Computed values

1. Y4PtAg3 (Im-3m, No. 229): phonons alone in r²SCAN, at 300 K mean free path of electrons at 300 K 5.93 nm
2. Pd5ZnP (P4/mmm, No. 123): phonons alone in PBEsol, at 300 K mean free path of electrons at 300 K 12.2 nm
3. YPdIn (P-62m, No. 189): phonons alone in r²SCAN, at 300 K mean free path of electrons at 300 K 4.42 nm, phonon-limited resistivity at 300 K in r2SCAN, with any correction for spin-orbit coupling 49.95 μΩ cm
4. TaRhGa (P-62m, No. 189): phonons alone in PBEsol, at 300 K mean free path of electrons at 300 K 3.3 nm
5. SrCu (P63/mmc, No. 194): phonons alone in PBEsol, at 300 K mean free path of electrons at 300 K 17.7 nm
6. CoGe2 (Cmce, No. 64): phonons alone in r²SCAN, at 300 K mean free path of electrons at 300 K 10.7 nm, phonon-limited resistivity at 300 K 18.11 μΩ cm [expt.: CoGe2 (phase not stated): resistivity 35 μΩ cm]
7. CaCu5 (P6/mmm, No. 191): phonons alone in PBEsol, at 300 K mean free path of electrons at 300 K 18.7 nm
8. AlTi4N3 MAX phase: phonons alone in PBEsol, at 300 K mean free path of electrons at 300 K 14.0 nm
9. NaHf4N5 (Immm): phonons alone in PBEsol, at 300 K mean free path of electrons at 300 K 5.4 nm
10. Ta2Co (I4/mcm): the Boltzmann equation for a metal (on r²SCAN's electron-phonon coupling, with PBEsol's spin-orbit correction) mean free path of electrons at 300 K 2.4 nm, phonon-limited resistivity at 300 K 63.47 μΩ cm, resistivity at 300 K of a square wire 8 nm wide in r2SCAN, with any correction for spin-orbit coupling 72.7 μΩ cm, Drude lifetime of the electrons at 300 K in r2SCAN, with any correction for spin-orbit coupling 7.0 fs, ratio of the highest to the lowest resistivity by direction in r2SCAN, with any correction for spin-orbit coupling 1.09, phonon-limited resistivity at 300 K along the best direction in r2SCAN, with any correction for spin-orbit coupling 61.71 μΩ cm
11. NiPt3Si4 (P21/m, No. 11): phonons alone in r²SCAN, at 300 K mean free path of electrons at 300 K 7.9 nm
12. SrRh4Si3 (P4/mmm, No. 123): phonons alone in r²SCAN, at 300 K mean free path of electrons at 300 K 11.2 nm
13. Zr2TiC3 (P-3m1, No. 164): phonons alone in r²SCAN, at 300 K mean free path of electrons at 300 K 18.4 nm, phonon-limited resistivity at 300 K in r2SCAN, with any correction for spin-orbit coupling 17.46 μΩ cm
14. Zr5C3As2 (R-3m, No. 166): phonons alone in r²SCAN, at 300 K mean free path of electrons at 300 K 4.8 nm, phonon-limited resistivity at 300 K 35.12 μΩ cm
15. YPtIn (P-62m): the Boltzmann equation for a metal (on r²SCAN's electron-phonon coupling, with PBEsol's spin-orbit correction) mean free path of electrons at 300 K 4.62 nm, phonon-limited resistivity at 300 K in r2SCAN, with any correction for spin-orbit coupling 50.55 μΩ cm, resistivity at 300 K of a square wire 8 nm wide in r2SCAN, with any correction for spin-orbit coupling 34.7 μΩ cm, Drude lifetime of the electrons at 300 K in r2SCAN, with any correction for spin-orbit coupling 8.1 fs, ratio of the highest to the lowest resistivity by direction in r2SCAN, with any correction for spin-orbit coupling 2.55, phonon-limited resistivity at 300 K along the best direction in r2SCAN, with any correction for spin-orbit coupling 30.07 μΩ cm
16. YNiIn (P-62m, No. 189): phonons alone in r²SCAN, at 300 K mean free path of electrons at 300 K 3.8 nm, phonon-limited resistivity at 300 K in r2SCAN, with any correction for spin-orbit coupling 47.06 μΩ cm
17. Sr2CuGeSi2 (Fmmm, No. 69): phonons alone in PBEsol, at 300 K mean free path of electrons at 300 K 11.6 nm
18. Ti3GeC (Cmcm, No. 63): phonons alone in PBEsol, at 300 K mean free path of electrons at 300 K 5.1 nm
19. Ti5CN4 (R-3m): phonons alone in PBEsol, at 300 K mean free path of electrons at 300 K 5.0 nm
20. ZrNbTc (P4/nmm, No. 129): phonons alone in PBEsol, at 300 K mean free path of electrons at 300 K 6.4 nm
21. MoSi2-type Ti2Zn (I4/mmm, No. 139): phonons alone in PBEsol, at 300 K mean free path of electrons at 300 K 2.4 nm
22. Tb2PtAl4Si2 (I4/mmm, No. 139): phonons alone in PBEsol, at 300 K mean free path of electrons at 300 K 8.7 nm
23. Er4GaS2 (Cmcm): phonons alone in PBEsol, at 300 K mean free path of electrons at 300 K 3.4 nm
24. Heusler ScPd2Al: phonons alone in PBEsol, at 300 K mean free path of electrons at 300 K 5.3 nm